DFT results

Within HSE06-D3(BJ)//r²SCAN+rVV10, the reaction SiH2* → SiH* + H* (decomposition of an adsorbed fragment; the group's H moves to a surface Si atom that is bonded to its site) bridging neighbouring atoms of two dimers in one row (Si and Si) on otherwise clean Si(001)-2×1, strained by −3.0% in its plane (2.22 nm² cell) (remark: r2SCAN+rVV10 missed its lab check on barriers; a spin crossing wasn't calculated; a state with two lone dangling bonds may have a lower, spin-polarized form) is found to have an E_a of 1.06 eV.
Within rev-vdW-DF2//r²SCAN+rVV10, the reaction O-MoCl4* + NH3 → O-MoCl3(NH2)* + HCl (co-reactant's ligand exchange; following O-H* + MoCl5 → O-MoCl4* + HCl; the grafted Mo is bonded to one O of the surface) on hydroxylated α-cristobalite SiO2(101) with 4.9 single silanols per nm² (1.63 nm² surface cell) (remark: r2SCAN+rVV10 missed its lab check on barriers) is found to have an activation barrier from the adsorbed state of 1.45 eV, an apparent barrier referenced to separated reactants of 0.07 eV, a reverse activation energy from the adsorbed products of 0.18 eV and an overall energy barrier including desorption (largest rise from any state to a later one) of 1.76 eV.
The reaction PHC(CH3)3* → PH2* + CH2C(CH3)2(g) (β-hydride elimination; the group's β H atom goes to the P atom that bore the alkyl) at the two atoms of one dimer (Ge-PHC(CH3)3 and Ge-H) on otherwise H-covered Si(001)-2×1, with its top layer of Ge (2.36 nm² cell) was studied in rev-vdW-DF2//r²SCAN+rVV10 (remark: not checked against measurements; a lower path may exist), where its E_a equals 2.40 eV and its reverse activation energy from the adsorbed products equals 1.55 eV.